Simulation summary

## O_i near the a-Al2O3/a-InGaZn4O7 interface, depth of 2.5 Å in amorphous InGaZn4O7 from interface 2, 3 In neighbor(s) in charge state 0, 3 In neighbor(s) in charge state -2
HSE06 results
remark: one site in one model; includes a wider rearrangement of the stack; the defect moves or rebonds away from this site; not converged with the cell's size; this method missed its lab check
U_eff = E(q+1) + E(q−1) − 2E(q) at q = -1: -0.74 eV

## N on O's site in amorphous Ga-Zn oxide (Ga:Zn = 1:5), mean over sites
HSE06 results
remark: a learned potential made the glass; not checked against measurements, and a related check on crystals missed; a single hole may be bound too weakly
effective two-electron correlation energy (U_eff): 0.30 eV

## interstitial O2 in amorphous In-Zn-O (In:Zn = 1:2), at a site beside a void where it rests at charge 0 as a triplet O2 molecule, with O bonded to In at 2.52 Å, In at 2.55 Å, and O bonded to Zn at 2.49 Å
HISS results
remark: a learned potential made the glass; not checked against measurements, and a related check on crystals missed; one site in one model; includes a lasting rearrangement of the glass
effective two-electron correlation energy (U_eff): -0.01 eV

## interstitial O in amorphous In-Ga-Zn oxide (In:Ga:Zn = 10:1:1), at a site where it rests at charge 0 as a peroxide ion, with O bonded to Zn at 2.00 Å, In at 2.14 Å, and O bonded to In at 2.17 Å, In at 2.41 Å
HSE06 (relaxed in HSE06) results
remark: a learned potential made the glass; not checked against measurements, and a related check on crystals missed; one site in one model; a lower form of another sort isn't counted
effective two-electron correlation energy (U_eff): -0.69 eV

## amorphous indium gallium zinc oxide (In:Ga:Zn = 1:4:1 in atomic ratio) with interstitial oxygen, at a site where it rests at charge 0 as a peroxide ion, with O bonded to Ga at 1.89 Å, In at 2.11 Å, and O bonded to Ga at 1.94 Å, Zn at 2.10 Å
HSE06 results
remark: a learned potential made the glass; not checked against measurements, and a related check on crystals missed; a single hole may be bound too weakly; one site in one model
effective two-electron correlation energy (U_eff): -0.23 eV

## near-interface Si dangling bond backed by three C, Al2O3 on 4H-SiC(0001), depth 0.9 Å in the 4H-SiC, Al2O3 on Si-face (0001), interface 1
HSE06 results
remark: one site in one model; this method failed its lab check
U_eff = E(q+1) + E(q−1) − 2E(q) at q = 0: 0.86 eV

## interstitial O2 in amorphous In-Zn-O (In:Zn = 1:3), adjacent to a void, where the charge 0 state is a triplet O2 molecule with no metal bound to either O
HISS results
remark: a learned potential made the glass; not checked against measurements, and a related check on crystals missed; one site in one model
effective two-electron correlation energy (U_eff): -0.03 eV

## a-InGaZnO4 (cooled at 270 K/ps) with interstitial O, at a site where it rests at charge 0 as a peroxide ion, with O bonded to Zn at 2.00 Å, In at 2.07 Å, Ga at 2.30 Å, and O bonded to Ga at 1.95 Å, In at 2.31 Å, In at 2.56 Å
r2SCAN results
remark: a learned potential made the glass; not checked against measurements, and a related check on crystals missed; a single hole may be bound too weakly; one site in one model; includes a lasting rearrangement of the glass
effective two-electron correlation energy (U_eff): -0.26 eV

## O interstitial in amorphous Ga-Zn-O (Ga:Zn = 5:1), at a site where it rests at charge 0 as a peroxide ion, with O bonded to Ga at 1.82 Å, and O bonded to Zn at 1.92 Å, Ga at 1.92 Å
HISS results
remark: a learned potential made the glass; not checked against measurements, and a related check on crystals missed; a single hole may be bound too weakly; one site in one model
effective two-electron correlation energy (U_eff): -0.67 eV

## O-O dimer formed by self-trapped holes (peroxide, defect charge +2) in an amorphous oxide with cation ratio In:Ga:Zn = 1:3:2, on atoms up to a few Å from a valence-band-edge O atom initially bound to Zn at 1.89 and 1.98 Å and to In at 2.04 Å
DD-PBE0 results
remark: a learned potential made the glass; not checked against measurements, and a related check on crystals missed; a single hole may be bound too weakly; one site in one model
effective two-electron correlation energy (U_eff): 0.03 eV

## HfO2/Si(001) interface with a nearby oxygen vacancy, depth 3.8 Å in a-HfO2 from interface 1, top Si(001) face/HfO2, site bound to 4 Hf
HSE06 results
remark: one site in one model; not converged with the cell's size; a lower structure may be missing; this method missed its lab check
U_eff = E(q+1) + E(q−1) − 2E(q) at q = +1: -0.21 eV

## an O vacancy near the interface of SiO2 on Si0.5Ge0.5(001) strained to Si, 0.7 Å into the amorphous SiO2 from interface 2, at a site bonded to 2 Si
TASK results
remark: one site in one model; includes a wider rearrangement of the stack; the carrier is trapped on other atoms nearby; the same calculation in HSE06 missed its lab check
U_eff = E(q+1) + E(q−1) − 2E(q) at q = 0: 5.01 eV